{"compound": "YIrSi3", "space_group": "I4mm", "system": "substitutional arsenic impurity at the silicon site (AsSi) (5-fold site), 1 in 15", "method": "PET-OMat-S (machine-learned potential)", "substitution energy [eV]": 0.23}
{"compound": "Zr3GeSi", "space_group": "C2/m", "system": "substitutional tin impurity at the silicon site (SnSi), 1 in 6", "method": "PET-MAD-S 1.6 (machine-learned potential)", "substitution energy [eV]": 1.21}
{"compound": "Rh2WO6", "space_group": "P4_2/mnm", "system": "substitutional vanadium impurity at the tungsten site, 1 in 4", "method": "DFT-HSE06", "remark": "doubtful: the run may have ended in a false, metastable or unconverged electronic or spin state", "substitution energy [eV]": 0.94}
{"compound": "ordered In0.8Ga0.2P0.4As0.6", "space_group": "C2", "system": "substitutional cadmium impurity at the indium site (CdIn) (next to 3 As and 1 P), 1 in 12", "method": "MACE-MPA-0 (machine-learned potential)", "substitution energy [eV]": 0.21}